Formula	Case	Functional	Vertical IE [eV]
gaseous GeF3Cl	name: chlorotrifluorogermane	PBE0-D3(BJ)//ωB97X-D3(BJ)	13.28